First-principles data

Ga1 In1 S1 Se1 (space group Pmn2$_1$, no. 31) by DFT (PBEsol) (remark: without LO-TO splitting) => maximum zone-center phonon frequency (no LO-TO splitting) 342 cm⁻¹
Mg5Pd6Sn (space group P2/m) by DFT (PBEsol) (remark: without LO-TO splitting) => maximum zone-center phonon frequency (no LO-TO splitting) 292 cm⁻¹
BaSrBiF2 (space group I4mm) by DFT (PBEsol) (remark: without LO-TO splitting) => maximum zone-center phonon frequency (no LO-TO splitting) 281 cm⁻¹
Ge1 In1 N2 Zr4 (space group P$\bar{6}$m2, no. 187) by MACE-MPA-0 (machine-learned potential) (remark: without LO-TO splitting) => maximum zone-center phonon frequency (no LO-TO splitting) 430 cm⁻¹
Ga3Al2As2Sb3 (space group I-4m2) by DFT (PBEsol) (remark: without LO-TO splitting) => maximum zone-center phonon frequency (no LO-TO splitting) 349 cm⁻¹
Cd4HgS2Se3 (space group R3m) by DFT (PBEsol) (remark: without LO-TO splitting) => maximum zone-center phonon frequency (no LO-TO splitting) 282 cm⁻¹
CaSe2O5 (space group C2/c) by MACE-MPA-0 (machine-learned potential) (remark: without LO-TO splitting) => maximum zone-center phonon frequency (no LO-TO splitting) 828 cm⁻¹
Cd1 Hg3 S2 Te2 (space group R3m, no. 160) by Stillinger-Weber (force field) (remark: without LO-TO splitting) => maximum zone-center phonon frequency (no LO-TO splitting) 328 cm⁻¹
Ba1 Sn2 Sr1 Zn2 (space group P$\bar{3}$m1, no. 164) by DFT (PBEsol) (remark: without LO-TO splitting) => maximum zone-center phonon frequency (no LO-TO splitting) 185 cm⁻¹
ordered Ta$_{1.5}$Nb$_{0.5}$Mn (space group P4/mmm, no. 123) by DFT (PBEsol) (remark: without LO-TO splitting) => maximum zone-center phonon frequency (no LO-TO splitting) 286 cm⁻¹
Hf5MoN6 (space group P-62m) by DFT (PBEsol) (remark: without LO-TO splitting) => maximum zone-center phonon frequency (no LO-TO splitting) 660 cm⁻¹
Al1 Ga2 Pd4 Sc1 (space group R$\bar{3}$m, no. 166) by DFT (PBEsol) (remark: without LO-TO splitting) => maximum zone-center phonon frequency (no LO-TO splitting) 316 cm⁻¹
La1 Sr2 Te3 (space group P$\bar{3}$m1, no. 164) by PET-MAD-S 1.6 (machine-learned potential) (remark: without LO-TO splitting) => maximum zone-center phonon frequency (no LO-TO splitting) 141 cm⁻¹
Ag1 Cr1 Te2 (space group R$\bar{3}$m, no. 166) by MACE-MPA-0 (machine-learned potential) (remark: without LO-TO splitting) => maximum zone-center phonon frequency (no LO-TO splitting) 230 cm⁻¹
CoNi2B (space group Cmcm) by DFT (PBEsol) (remark: without LO-TO splitting) => maximum zone-center phonon frequency (no LO-TO splitting) 616 cm⁻¹
In5P2As3 (space group I-4m2) by PET-OMat-S+D3(BJ) (machine-learned potential) (remark: without LO-TO splitting) => maximum zone-center phonon frequency (no LO-TO splitting) 309 cm⁻¹
ZnIr2Sn2 (space group P-3m1) by PET-MAD-S 1.6 (machine-learned potential) (remark: without LO-TO splitting) => maximum zone-center phonon frequency (no LO-TO splitting) 195 cm⁻¹
MgPt2Si2 (space group C2/m) by DFT (PBEsol) (remark: without LO-TO splitting) => maximum zone-center phonon frequency (no LO-TO splitting) 431 cm⁻¹
Cu1 Ru4 Zr5 (space group P4/mmm, no. 123) by DFT (PBEsol) (remark: without LO-TO splitting) => maximum zone-center phonon frequency (no LO-TO splitting) 266 cm⁻¹
N2 O1 Ta1 Y1 (space group Pmc2$_1$, no. 26) by SevenNet-0 (machine-learned potential) (remark: without LO-TO splitting) => maximum zone-center phonon frequency (no LO-TO splitting) 810 cm⁻¹
Ag1 Cl6 Cs1 Te1 (space group P312, no. 149) by SevenNet-l3i5 (machine-learned potential) (remark: without LO-TO splitting) => maximum zone-center phonon frequency (no LO-TO splitting) 249 cm⁻¹
Ag3 In2 Sn2 (space group C2/m, no. 12) by PET-MAD-S 1.6 (machine-learned potential) (remark: without LO-TO splitting) => maximum zone-center phonon frequency (no LO-TO splitting) 149 cm⁻¹
Mn1 Ni1 Sn1 (space group P6$_3$/mmc, no. 194) by DFT (PBEsol) (remark: without LO-TO splitting) => maximum zone-center phonon frequency (no LO-TO splitting) 249 cm⁻¹
Al3 Ti4 (space group P6$_3$/m, no. 176) by DFT (PBEsol) (remark: without LO-TO splitting) => maximum zone-center phonon frequency (no LO-TO splitting) 353 cm⁻¹